Relaxed structures from a DFT study of C on As's site next to Ga on As's site in GaAs (F-43m)

They can include metastable forms and reference structures, such as a clean host or a free molecule. Learned potentials proposed many of the starting structures, and made any amorphous part.

A periodic cell (As126CGa129, charge +1, net moment 2 μB), relaxed in r2SCAN:
256
Lattice="-11.3357 11.3357 11.3357 11.3357 -11.3357 11.3357 11.3357 11.3357 -11.3357" pbc="T T T"
Ga 11.334 8.504 -8.502
Ga 8.504 11.335 -8.502
As 12.752 7.089 -7.084
As 9.898 9.899 -7.083
As 7.088 12.753 -7.084
Ga 8.467 8.468 -5.669
Ga 11.322 11.323 -5.667
As 9.913 7.083 -4.255
As 7.082 9.913 -4.255
As 12.751 4.256 -4.248
As 4.256 12.752 -4.248
Ga 8.462 5.663 -2.878
Ga 5.662 8.463 -2.878
Ga 11.335 2.834 -2.835
Ga 16.998 2.833 -2.835
Ga 14.171 5.673 -2.831
Ga 11.33 8.503 -2.834
Ga 2.833 11.336 -2.835
Ga 8.502 11.331 -2.834
Ga 5.673 14.172 -2.831
As 1.423 1.424 -1.422
As 12.752 1.416 -1.415
As 18.411 1.421 -1.412
As 4.246 4.246 -1.444
As 9.895 4.255 -1.445
As 15.584 4.252 -1.416
As 7.079 7.08 -1.43
As 12.748 7.093 -1.41
As 4.254 9.896 -1.445
As 9.922 9.922 -1.408
As 7.093 12.748 -1.41
As 1.415 12.752 -1.415
As 4.252 15.584 -1.416
As 1.42 18.412 -1.412
Ga 0.001 0.002 -0.003
Ga 11.342 -0.004 0.005
Ga 16.998 -0.007 0.008
Ga 2.841 2.842 -0.005
Ga 8.495 2.837 -0.015
Ga 14.168 2.831 0.001
Ga 5.665 5.666 -0.012
Ga 11.322 5.664 -0.014
Ga 2.837 8.496 -0.015
Ga 8.498 8.499 -0.007
Ga -0.005 11.343 0.005
Ga 5.664 11.322 -0.014
Ga 2.83 14.169 0.001
Ga -0.007 16.998 0.008
As 1.417 -1.413 1.413
As 12.761 -1.42 1.425
As 18.422 -1.414 1.418
As -1.413 1.418 1.413
As 4.252 1.419 1.413
As 9.914 1.416 1.408
As 15.585 1.418 1.42
As 7.081 4.249 1.408
As 1.419 4.252 1.413
As 12.744 4.25 1.408
As 4.249 7.081 1.408
As 9.917 7.085 1.412
As 1.415 9.915 1.408
As 7.085 9.917 1.412
As 4.25 12.744 1.408
As -1.421 12.761 1.425
As 1.418 15.586 1.42
As -1.414 18.423 1.418
Ga 5.66 -2.821 2.826
Ga 2.833 0.005 2.831
Ga 8.514 -0.011 2.832
Ga 14.176 -0.005 2.844
Ga 0.004 2.833 2.831
Ga 5.671 2.831 2.833
Ga 11.332 2.832 2.829
Ga 17.012 2.832 2.829
Ga -2.822 5.661 2.826
Ga 2.83 5.672 2.833
Ga 8.5 5.665 2.831
Ga 14.168 5.658 2.83
Ga -0.011 8.515 2.832
Ga 5.664 8.501 2.831
Ga 11.338 8.494 2.839
Ga 2.831 11.332 2.829
Ga 8.493 11.339 2.839
Ga -0.005 14.177 2.844
Ga 5.657 14.169 2.83
Ga 2.831 17.013 2.829
As 9.942 -1.436 4.246
As 7.091 1.41 4.248
As 4.246 4.246 4.248
As 9.915 4.247 4.249
As 1.409 7.092 4.248
As 7.075 7.076 4.245
As -1.436 9.943 4.246
As 4.246 9.915 4.249
As 7.073 -4.235 4.256
As 4.248 -1.411 4.252
As 15.591 -1.424 4.253
As 1.409 1.41 4.252
As 12.751 1.418 4.251
As -1.411 4.248 4.252
As 15.591 4.247 4.251
As -4.235 7.073 4.256
As 12.753 7.076 4.251
As 9.902 9.902 4.25
As 1.417 12.752 4.251
As 7.076 12.754 4.251
As -1.425 15.591 4.253
As 4.247 15.591 4.251
Ga 5.661 -5.659 5.67
Ga 11.355 -5.628 5.655
Ga 2.832 -2.83 5.668
Ga 8.505 -2.826 5.667
Ga 14.167 -2.844 5.672
Ga 5.668 0.004 5.668
Ga 11.336 -0.001 5.669
Ga 17.002 -0.002 5.663
Ga -2.831 2.832 5.668
Ga 2.828 2.829 5.67
Ga 8.498 2.831 5.669
Ga 14.169 2.833 5.672
Ga -5.66 5.661 5.67
Ga 0.003 5.669 5.668
Ga 5.659 5.659 5.674
Ga 11.333 5.658 5.669
Ga -2.826 8.506 5.667
Ga 2.83 8.499 5.669
Ga 8.479 8.479 5.686
Ga 14.173 8.487 5.666
Ga -0.002 11.336 5.669
Ga 5.658 11.334 5.669
Ga 11.285 11.286 5.725
Ga -5.628 11.356 5.655
Ga -2.844 14.167 5.672
Ga 2.832 14.169 5.672
Ga 8.487 14.173 5.666
Ga -0.003 17.003 5.663
As 15.605 -4.311 7.004
As -4.311 15.606 7.004
As 7.078 -7.078 7.087
As 4.25 -4.237 7.095
As 9.922 -4.242 7.085
As 1.414 -1.416 7.088
As 7.085 -1.41 7.089
As 12.756 -1.414 7.082
As -1.417 1.415 7.088
As 4.25 1.418 7.087
As 9.916 1.418 7.088
As 7.081 4.247 7.087
As 12.745 4.246 7.093
As -4.238 4.25 7.095
As 1.418 4.251 7.087
As -7.079 7.078 7.087
As -1.411 7.086 7.089
As 4.247 7.081 7.087
As 9.915 7.074 7.088
As -4.243 9.922 7.085
As 1.417 9.916 7.088
As 7.074 9.916 7.088
As 12.753 9.896 7.094
As 4.245 12.746 7.093
As -1.415 12.756 7.082
As 9.896 12.753 7.094
Ga 8.507 -5.664 8.495
Ga 14.185 -5.66 8.463
Ga 5.67 -2.819 8.515
Ga 11.337 -2.824 8.499
Ga 2.833 0.003 8.505
Ga 8.499 0.004 8.509
Ga 0.002 2.834 8.505
Ga 5.658 2.838 8.512
Ga 11.321 2.833 8.518
Ga -2.82 5.67 8.515
Ga 2.838 5.659 8.512
Ga 8.493 5.658 8.514
Ga 14.168 5.663 8.501
Ga -5.665 8.508 8.495
Ga 0.004 8.5 8.509
Ga 5.657 8.494 8.514
Ga 11.322 8.48 8.52
Ga -2.824 11.337 8.499
Ga 2.832 11.322 8.518
Ga 8.479 11.322 8.52
Ga -5.66 14.186 8.463
As 9.946 -7.088 9.884
As 12.752 -4.262 9.896
As 7.088 -4.246 9.92
As 4.255 -1.387 9.946
As 9.919 -1.411 9.922
As 1.422 1.423 9.924
As 7.084 1.43 9.928
As 9.896 4.245 9.945
As -1.387 4.256 9.946
As 4.254 4.255 9.938
As -4.247 7.089 9.92
As 1.43 7.084 9.928
As 7.084 7.084 9.923
As -7.088 9.947 9.884
As -1.411 9.919 9.922
As 4.245 9.897 9.945
As 9.918 9.918 9.92
As -4.262 12.753 9.896
Ga 8.52 -8.503 11.317
Ga 5.675 -5.673 11.329
Ga 11.341 -5.669 11.324
Ga 2.848 -2.831 11.34
Ga 8.505 -2.828 11.336
Ga 0.01 0.01 11.341
Ga -2.831 2.849 11.34
Ga -5.673 5.676 11.329
Ga -8.503 8.521 11.317
Ga -2.829 8.505 11.336
Ga 8.498 8.499 11.342
Ga -5.67 11.342 11.324
Ga 5.674 0.038 11.373
Ga 2.829 2.83 11.357
Ga 8.461 2.843 11.386
Ga 0.037 5.675 11.373
Ga 5.675 5.676 11.363
Ga 2.842 8.462 11.386
As 7.097 -7.087 12.742
As 9.922 -4.25 12.746
As -7.088 7.098 12.742
As -4.251 9.923 12.746
As 4.254 -4.256 12.755
As 1.425 -1.393 12.783
As 7.086 -1.406 12.761
As -1.393 1.426 12.783
As 4.294 1.515 12.82
As -4.256 4.255 12.755
As 1.515 4.294 12.82
As 7.031 4.251 12.817
As 4.25 7.031 12.817
As -1.407 7.087 12.761
Ga 5.693 -2.856 14.16
Ga 2.953 -0.016 14.154
Ga 8.466 0.048 14.178
Ga -0.016 2.954 14.155
Ga -2.857 5.693 14.16
Ga 8.492 5.676 14.164
Ga 0.048 8.467 14.179
Ga 5.675 8.492 14.164
Ga 5.476 3.086 14.399
Ga 3.085 5.476 14.399
Ga 1.332 1.332 15.529
As 4.291 -1.439 15.607
As 7.03 1.496 15.569
As -1.44 4.291 15.607
C 4.297 4.297 15.558
As 1.496 7.03 15.569
As 7.039 7.04 15.584
Ga 5.488 5.489 16.773
Ga 3.239 3.24 16.867
As 4.217 1.463 18.309
As 1.463 4.218 18.309
Ga 2.82 0.04 19.795
Ga 0.04 2.821 19.795

A periodic cell (As126CGa129, charge +1, net moment 2 μB), relaxed in HSE06:
256
Lattice="-11.3671 11.3671 11.3671 11.3671 -11.3671 11.3671 11.3671 11.3671 -11.3671" pbc="T T T"
Ga 11.366 8.528 -8.523
Ga 8.526 11.367 -8.523
As 12.788 7.109 -7.103
As 9.929 9.93 -7.101
As 7.108 12.79 -7.103
Ga 8.496 8.497 -5.683
Ga 11.356 11.357 -5.683
As 12.787 4.266 -4.262
As 9.941 7.102 -4.267
As 7.101 9.943 -4.267
As 4.265 12.788 -4.262
Ga 8.489 5.681 -2.882
Ga 5.68 8.49 -2.882
Ga 11.368 2.842 -2.841
Ga 17.044 2.841 -2.842
Ga 14.211 5.685 -2.843
Ga 11.362 8.525 -2.846
Ga 2.841 11.369 -2.841
Ga 8.524 11.364 -2.846
Ga 5.684 14.212 -2.843
Ga 2.84 17.046 -2.842
As 1.428 1.43 -1.416
As 12.788 1.42 -1.417
As 18.46 1.426 -1.412
As 4.261 4.263 -1.443
As 9.924 4.266 -1.447
As 15.628 4.264 -1.419
As 7.099 7.101 -1.432
As 12.782 7.106 -1.421
As 4.265 9.925 -1.447
As 9.944 9.946 -1.419
As 1.419 12.789 -1.417
As 7.104 12.783 -1.421
As 4.263 15.629 -1.419
As 1.425 18.462 -1.412
Ga -0.001 0.001 0.003
Ga 5.683 0.008 -0.009
Ga 11.373 -0.004 0.006
Ga 17.044 -0.005 0.01
Ga 8.522 2.845 -0.01
Ga 14.208 2.839 0.002
Ga 2.854 2.856 0.001
Ga 5.681 5.682 -0.009
Ga 11.354 5.677 -0.014
Ga 2.844 8.524 -0.01
Ga 8.52 8.521 -0.007
Ga -0.005 11.374 0.006
Ga 5.675 11.355 -0.014
Ga 2.838 14.21 0.002
Ga -0.007 17.045 0.01
As 1.422 -1.416 1.42
As 7.105 -1.416 1.416
As 12.796 -1.423 1.429
As 18.473 -1.417 1.423
As -1.418 1.423 1.42
As 4.264 1.424 1.419
As 9.944 1.42 1.415
As 15.628 1.423 1.426
As 1.422 4.266 1.419
As 7.1 4.261 1.415
As 12.78 4.262 1.413
As -1.418 7.106 1.416
As 4.26 7.102 1.415
As 9.94 7.1 1.414
As 1.419 9.945 1.415
As 7.098 9.942 1.414
As 12.782 9.946 1.425
As -1.424 12.798 1.429
As 4.26 12.781 1.413
As 9.945 12.783 1.425
As 1.421 15.63 1.426
As -1.418 18.474 1.423
Ga 5.676 -2.828 2.836
Ga 2.841 0.006 2.841
Ga 8.538 -0.01 2.841
Ga 0.004 2.842 2.841
Ga 5.687 2.839 2.843
Ga 11.364 2.839 2.84
Ga 17.06 2.84 2.838
Ga -2.83 5.678 2.836
Ga 2.838 5.689 2.843
Ga 8.522 5.677 2.84
Ga 14.21 5.671 2.837
Ga -0.011 8.54 2.841
Ga 5.676 8.524 2.84
Ga 11.368 8.501 2.843
Ga 2.838 11.366 2.84
Ga 8.5 11.37 2.843
Ga 5.67 14.212 2.837
Ga 2.839 17.061 2.838
Ga 14.215 -0.003 2.853
Ga -0.004 14.216 2.853
As 9.914 9.916 4.248
As 7.093 -4.245 4.269
As 4.26 -1.414 4.265
As 9.97 -1.439 4.259
As 15.634 -1.427 4.265
As 1.414 1.415 4.265
As 7.111 1.414 4.261
As 12.786 1.422 4.264
As -1.415 4.261 4.265
As 4.256 4.258 4.261
As 9.942 4.258 4.263
As 15.634 4.259 4.264
As -4.247 7.094 4.269
As 1.413 7.113 4.261
As 7.09 7.092 4.257
As 12.788 7.091 4.263
As 4.257 9.943 4.263
As -1.441 9.972 4.259
As 1.421 12.787 4.264
As 7.089 12.789 4.263
As -1.429 15.635 4.265
As 4.258 15.636 4.264
Ga 5.676 -5.674 5.686
Ga 11.393 -5.636 5.668
Ga 2.841 -2.837 5.685
Ga 8.53 -2.833 5.684
Ga 14.209 -2.847 5.693
Ga 5.684 0.004 5.685
Ga 11.366 0 5.686
Ga 17.048 -0.001 5.679
Ga -2.839 2.842 5.685
Ga 2.836 2.837 5.686
Ga 8.521 2.839 5.688
Ga 14.206 2.841 5.687
Ga -5.675 5.677 5.686
Ga 0.003 5.686 5.685
Ga 5.672 5.674 5.692
Ga 11.362 5.671 5.688
Ga -2.834 8.531 5.684
Ga 2.838 8.522 5.688
Ga 8.491 8.493 5.708
Ga 14.212 8.504 5.677
Ga -5.637 11.394 5.668
Ga -0.001 11.368 5.686
Ga 5.67 11.364 5.688
Ga -2.849 14.211 5.693
Ga 2.84 14.207 5.687
Ga 8.502 14.213 5.677
Ga -0.002 17.05 5.679
Ga 11.248 11.25 5.809
As 15.653 -4.317 7.03
As -4.318 15.655 7.03
As 7.098 -7.098 7.107
As 9.951 -4.256 7.104
As 4.262 -4.248 7.116
As 1.419 -1.419 7.108
As 7.106 -1.413 7.11
As 12.79 -1.416 7.104
As -1.421 1.421 7.108
As 4.263 1.424 7.108
As 9.943 1.422 7.109
As -4.25 4.264 7.116
As 1.422 4.264 7.108
As 7.1 4.26 7.11
As 12.779 4.257 7.115
As -7.099 7.099 7.107
As -1.415 7.107 7.11
As 4.258 7.101 7.11
As 9.943 7.094 7.111
As 1.421 9.944 7.109
As 7.092 9.944 7.111
As 12.8 9.918 7.125
As -4.257 9.952 7.104
As -1.418 12.792 7.104
As 4.256 12.781 7.115
As 9.916 12.802 7.125
Ga 8.532 -5.679 8.519
Ga 14.225 -5.664 8.498
Ga 5.687 -2.826 8.539
Ga 11.368 -2.831 8.524
Ga 2.843 0.002 8.527
Ga 8.523 0.006 8.534
Ga 0.001 2.844 8.527
Ga 5.673 2.848 8.538
Ga 11.35 2.842 8.544
Ga -2.827 5.688 8.539
Ga 2.846 5.675 8.538
Ga 8.516 5.674 8.541
Ga -5.681 8.533 8.519
Ga 0.004 8.524 8.534
Ga 5.673 8.517 8.541
Ga -2.832 11.369 8.524
Ga 2.84 11.352 8.544
Ga -5.665 14.226 8.498
Ga 11.352 8.5 8.551
Ga 8.498 11.354 8.551
As 9.976 -7.106 9.912
As 7.109 -4.258 9.948
As 12.788 -4.266 9.93
As 1.426 1.428 9.949
As -4.26 7.111 9.948
As -1.416 9.947 9.95
As -7.107 9.977 9.912
As -4.268 12.789 9.93
As 4.269 -1.389 9.975
As 9.946 -1.415 9.95
As 7.103 1.435 9.958
As -1.391 4.27 9.975
As 4.265 4.266 9.969
As 9.921 4.257 9.976
As 1.434 7.104 9.958
As 7.101 7.103 9.954
As 4.256 9.923 9.976
As 9.945 9.946 9.951
Ga 8.545 -8.525 11.35
Ga 5.692 -5.688 11.362
Ga 11.373 -5.683 11.358
Ga 2.86 -2.854 11.355
Ga 8.528 -2.835 11.369
Ga 0.005 0.006 11.353
Ga 5.692 0.041 11.407
Ga 2.835 2.837 11.386
Ga -2.855 2.861 11.355
Ga 8.482 2.852 11.422
Ga -5.69 5.693 11.362
Ga 0.04 5.693 11.407
Ga 5.69 5.692 11.398
Ga -8.526 8.546 11.35
Ga -2.836 8.529 11.369
Ga 2.851 8.484 11.422
Ga 8.521 8.522 11.375
As 7.118 -7.106 12.778
As 4.267 -4.268 12.79
As 7.106 -1.409 12.798
As -4.27 4.268 12.79
As -7.108 7.119 12.778
As -1.411 7.107 12.798
As 4.308 1.53 12.86
As 1.528 4.31 12.86
As 7.044 4.261 12.859
As 4.26 7.046 12.859
Ga 2.992 -0.076 14.124
Ga -0.077 2.993 14.124
Ga 5.71 -2.864 14.201
Ga 8.492 0.048 14.217
Ga -2.866 5.711 14.201
Ga 8.517 5.691 14.202
Ga 0.047 8.494 14.217
Ga 5.689 8.519 14.202
Ga 5.495 3.101 14.461
Ga 3.1 5.496 14.461
Ga 1.177 1.178 15.42
As 7.055 1.504 15.614
C 4.321 4.323 15.622
As 1.503 7.057 15.614
As 7.069 7.07 15.623
As 4.302 -1.443 15.655
As -1.444 4.303 15.655
Ga 5.528 5.529 16.82
Ga 3.337 3.339 17.025
As 4.245 1.47 18.374
As 1.469 4.246 18.374
Ga 2.829 0.05 19.861
Ga 0.049 2.83 19.861

A periodic cell (As126CGa129, charge +1), relaxed in HSE06:
256
Lattice="-11.3671 11.3671 11.3671 11.3671 -11.3671 11.3671 11.3671 11.3671 -11.3671" pbc="T T T"
Ga 11.374 8.531 -8.523
Ga 8.531 11.374 -8.523
As 7.135 7.136 -7.1
As 12.793 7.109 -7.104
As 9.958 9.959 -7.104
As 7.108 12.793 -7.104
Ga 5.726 5.727 -5.695
Ga 11.38 5.694 -5.673
Ga 8.551 8.551 -5.666
Ga 5.693 11.381 -5.673
As 12.792 4.268 -4.251
As 18.469 4.26 -4.261
As 9.956 7.111 -4.254
As 7.11 9.957 -4.254
As 4.268 12.793 -4.251
As 7.116 4.283 -4.248
As 4.282 7.117 -4.248
Ga 11.368 2.844 -2.839
Ga 17.05 2.842 -2.84
Ga 8.543 5.697 -2.822
Ga 14.209 5.697 -2.823
Ga 5.696 8.543 -2.822
Ga 11.375 8.532 -2.83
Ga 2.844 11.368 -2.839
Ga 8.531 11.375 -2.83
Ga 5.696 14.209 -2.823
Ga 2.842 17.051 -2.84
As 12.788 1.42 -1.418
As 4.255 4.256 -1.43
As 9.953 4.261 -1.413
As 15.629 4.264 -1.417
As 7.106 7.106 -1.414
As 12.791 7.124 -1.395
As 9.944 9.945 -1.417
As 4.26 9.953 -1.413
As 1.419 12.788 -1.418
As 7.123 12.792 -1.395
As 4.263 15.63 -1.417
Ga 11.357 0.004 -0.005
Ga 17.065 0.01 -0.012
Ga 2.834 2.834 -0.007
Ga 8.506 2.842 -0.018
Ga 14.208 2.846 0.003
Ga 5.679 5.68 -0.006
Ga 11.37 5.686 0.009
Ga 17.044 5.687 0.007
Ga 2.842 8.506 -0.018
Ga 8.525 8.526 0.008
Ga 0.003 11.357 -0.005
Ga 5.686 11.371 0.009
Ga 11.352 11.352 0.024
Ga 2.845 14.208 0.003
Ga 5.687 17.045 0.007
As 12.787 -1.417 1.426
As 18.477 -1.415 1.415
As 4.26 1.419 1.416
As 9.934 1.422 1.412
As 15.637 1.423 1.414
As 1.418 4.261 1.416
As 7.098 4.259 1.416
As 12.789 4.262 1.427
As 4.259 7.098 1.416
As 9.94 7.097 1.422
As 15.62 7.107 1.431
As 1.422 9.934 1.412
As 7.096 9.941 1.422
As -1.418 12.788 1.426
As 4.261 12.789 1.427
As 1.423 15.638 1.414
As 7.106 15.621 1.431
As -1.415 18.477 1.415
Ga 11.352 -2.831 2.833
Ga 2.845 -0.003 2.841
Ga 8.52 -0.002 2.834
Ga 14.21 0.015 2.84
Ga -0.004 2.846 2.841
Ga 5.68 2.838 2.837
Ga 11.358 2.844 2.838
Ga 17.053 2.845 2.841
Ga 2.838 5.681 2.837
Ga 8.519 5.681 2.84
Ga -0.002 8.521 2.834
Ga 5.68 8.519 2.84
Ga 11.346 8.527 2.841
Ga 8.526 11.346 2.841
Ga -2.831 11.352 2.833
Ga 2.843 11.359 2.837
Ga 0.014 14.211 2.84
Ga 2.845 17.054 2.841
Ga 17.068 -2.81 2.867
Ga 14.2 5.687 2.855
Ga 5.686 14.201 2.855
Ga -2.81 17.069 2.867
As 12.778 -4.269 4.321
As 4.27 -1.43 4.259
As 9.941 -1.422 4.272
As 15.631 -1.402 4.267
As 1.425 1.426 4.26
As 7.103 1.417 4.262
As 12.783 1.425 4.264
As -1.43 4.271 4.259
As 4.266 4.266 4.26
As 9.942 4.261 4.263
As 15.631 4.262 4.266
As 1.416 7.103 4.262
As 7.113 7.114 4.264
As 12.781 7.112 4.266
As -1.423 9.942 4.272
As 4.261 9.942 4.263
As 9.969 9.97 4.266
As -4.269 12.778 4.321
As 1.424 12.784 4.264
As 7.111 12.782 4.266
As -1.403 15.632 4.267
As 4.262 15.631 4.266
Ga 5.684 -5.685 5.689
Ga 8.521 -2.856 5.686
Ga 2.846 -2.837 5.688
Ga 14.24 -2.823 5.704
Ga 0.01 0.01 5.687
Ga 5.683 -0.005 5.681
Ga 11.366 0.003 5.688
Ga -2.838 2.846 5.688
Ga 2.845 2.846 5.68
Ga 8.525 2.839 5.681
Ga 14.211 2.843 5.689
Ga -5.685 5.685 5.689
Ga -0.006 5.683 5.681
Ga 5.689 5.689 5.678
Ga 11.367 5.685 5.679
Ga -2.857 8.521 5.686
Ga 2.839 8.525 5.681
Ga 8.545 8.545 5.678
Ga 0.002 11.366 5.688
Ga 5.684 11.367 5.679
Ga -2.823 14.241 5.704
Ga 2.842 14.212 5.689
As 4.262 -4.259 7.111
As 9.946 -4.274 7.102
As 1.424 -1.417 7.108
As 7.101 -1.425 7.108
As 12.785 -1.421 7.108
As -1.418 1.424 7.108
As 4.261 1.417 7.103
As 9.935 1.418 7.114
As -4.26 4.262 7.111
As 1.417 4.261 7.102
As 7.105 4.263 7.102
As 12.784 4.263 7.107
As -1.426 7.101 7.108
As 4.262 7.106 7.102
As 9.948 7.109 7.1
As 15.626 7.102 7.106
As -4.275 9.947 7.102
As 1.417 9.935 7.114
As 7.109 9.948 7.1
As -1.422 12.786 7.108
As 4.263 12.785 7.107
Ga 8.519 -5.688 8.527
Ga 14.218 -5.726 8.477
Ga 11.366 -2.854 8.522
Ga 5.681 -2.841 8.534
Ga 2.835 0.009 8.532
Ga 8.513 -0.007 8.537
Ga 0.008 2.836 8.531
Ga 5.687 2.834 8.514
Ga 11.367 2.837 8.524
Ga -2.841 5.681 8.534
Ga 2.834 5.688 8.514
Ga 8.527 5.688 8.517
Ga -5.688 8.52 8.527
Ga -0.008 8.514 8.537
Ga 5.687 8.527 8.517
Ga 11.372 8.563 8.484
Ga -2.854 11.367 8.522
Ga 2.836 11.368 8.524
Ga 8.563 11.372 8.484
Ga -5.727 14.218 8.477
As 9.956 -7.109 9.926
As 12.794 -4.293 9.912
As 9.943 -1.427 9.947
As 4.255 4.256 9.927
As 9.947 4.272 9.944
As 7.107 7.107 9.945
As 12.784 7.127 9.921
As -1.428 9.943 9.947
As 4.271 9.948 9.944
As -7.11 9.957 9.926
As 9.95 9.95 9.936
As -4.293 12.794 9.912
As 7.126 12.785 9.921
As 7.1 -4.263 9.951
As 4.244 -1.421 9.957
As 1.414 1.414 9.964
As 7.075 1.416 9.972
As -1.422 4.245 9.957
As -4.263 7.1 9.951
As 1.415 7.076 9.972
Ga 5.671 5.672 11.327
Ga 8.531 -8.526 11.355
Ga 11.367 -5.691 11.355
Ga 2.829 -2.811 11.417
Ga 8.519 -2.844 11.37
Ga 5.646 -0.014 11.398
Ga -2.812 2.83 11.417
Ga 8.543 2.826 11.351
Ga 2.85 2.851 11.357
Ga -0.015 5.647 11.398
Ga 11.377 5.698 11.355
Ga -8.527 8.531 11.355
Ga -2.844 8.52 11.37
Ga 2.825 8.543 11.351
Ga 8.531 8.532 11.362
Ga -5.691 11.368 11.355
As 9.948 -9.944 12.782
As 7.106 -7.103 12.781
As 9.943 -4.265 12.782
As 1.41 -1.38 12.845
As 7.087 -1.421 12.803
As -1.381 1.411 12.845
As 7.111 4.297 12.79
As -7.104 7.107 12.782
As -1.421 7.088 12.803
As 4.297 7.111 12.79
As -9.944 9.949 12.782
As -4.266 9.944 12.782
As 4.124 1.373 12.86
As 1.372 4.125 12.86
Ga 5.876 2.586 13.967
Ga 2.585 5.876 13.967
Ga 8.509 -5.671 14.208
Ga 5.627 -2.807 14.224
Ga -2.808 5.628 14.224
Ga -5.672 8.51 14.208
Ga 2.535 0.152 14.463
Ga 0.151 2.536 14.463
As 7.076 -4.242 15.626
As 4.172 -1.368 15.617
C 1.303 1.304 15.607
As -1.369 4.173 15.617
As -4.243 7.077 15.626
Ga 4.127 4.127 16.057
Ga 2.454 2.454 16.742
Ga 0.149 0.15 16.821
Ga 2.834 -2.834 17.065
Ga 5.617 -0.033 17.069
Ga -2.835 2.835 17.065
Ga -0.033 5.618 17.069
As 1.395 -1.363 18.4
As -1.364 1.395 18.4
As 4.182 1.466 18.373
As 1.466 4.183 18.373
Ga 2.823 -0.002 19.857
Ga -0.002 2.823 19.857
As 1.42 1.421 21.297
Ga 0.002 0.002 22.726
